SnGeSSe3 [Pm, no. 6] by r2SCAN meta-GGA (remark: doubtful: it includes the strain energy of another functional's geometry) -> E_form -0.29 eV atom⁻¹
ordered Mg0.25Hg0.75Te [Amm2, no. 38] by r2SCAN meta-GGA -> frequency of the lowest Γ-point optical mode (negative values denote imaginary frequencies) 15.75 cm-1